Simulation summary

With RPBE on rescaled r2SCAN geometries, we obtain for cleavage through a sheet of Hf on Cu sites in the (100) plane of Cu in Fm-3m (3.92 Hf per nm² or 1 per 4 primitive cells of the plane, neutral cell, cut between atomic planes 1.79 Å apart) (remark: the same calculation in r2SCAN missed its lab check) a change in the relaxed work of separation per Hf atom (its segregation energy from the crystal to the new surface, negative if it embrittles) of 0.25 eV and a relative change in the relaxed work of separation (from the pure crystal's) of 5.9 %.